Computed values

## amorphous InGaZnO4 of low density (4.75 g/cm³), In atom (neighbours O at 2.05, 2.11, 2.12, 2.16 and 2.23 Å; nearest metal In at 3.28 Å; 4.94 Å from the defect) at an O vacancy (charge +1; the missing O was bonded to 1 In and 2 Zn; nearest metals In at 1.9 Å, Zn at 2.4 Å, Zn at 2.7 Å, Ga at 3.2 Å and Ga at 3.4 Å)
HSE06 on r2SCAN geometries results
remark: a learned potential made the glass; this form is never the stable one in HSE06
net s spin on the atom (in its PAW sphere): 0.006 electrons
net p spin on the atom (in its PAW sphere): 0.000 electrons
net d spin on the atom (in its PAW sphere): 0.000 electrons